Simulation summary

1. NaPbSeI [R3m, no. 160]: PET-MAD-S 1.6 (machine-learned potential) B_0 26 GPa
2. In2Al2AsSb3 [P-4m2]: HSE06 hybrid DFT lowest optical phonon frequency at Γ (imaginary shown as negative) 48.65 cm⁻¹
3. Fr₂Mn₂BrCl₅ [Amm2, no. 38]: r2SCAN+rVV10 (remark: not the ground state) maximum local spin moment 4.543 μ_B
4. zinc blende BeS, at a pressure of 4.5 GPa: DFT-LDA computed smallest direct gap 5.528 eV
5. BaCdAsH [P4/nmm, no. 129], in the unit cell of BaMgAsH: DFT (PBEsol) lowest optical phonon frequency at Γ (imaginary shown as negative) 63.64 cm⁻¹
6. GaAlNP [P3m1, no. 156], [0001] axis strained uniaxially by +1.5%: mBJ computed electronic band gap 0.00 eV
7. KTaAs₂ [I-42d, no. 122]: GW (G0W0 from HSE06) computed smallest direct gap 1.267 eV
8. Ni₄Cu₃ [R3, no. 146], in the unit cell of Pt₄Cu₃: PBEsol+SOC total magnetic moment per atom 0.26 μB per atom
9. Mo₄Pt₃Ir [Cmm2, no. 35]: PET-OMat-S (machine-learned potential) formation energy per atom -0.35 eV/atom
10. Mn2As [P4/nmm], +1% uniaxial strain along [100]: PET-OMat-S (machine-learned potential) lowest optical phonon frequency at Γ (imaginary shown as negative) 62.98 cm⁻¹
11. Au₃AlGa₂O₆ [C2/m, no. 12]: HSE06 hybrid DFT computed smallest direct gap 1.703 eV
12. Mo3CuAl4 [P4/mmm]: AM05 electronic density of states near the Fermi level (within about 0.2 eV) 0.633 states/eV per atom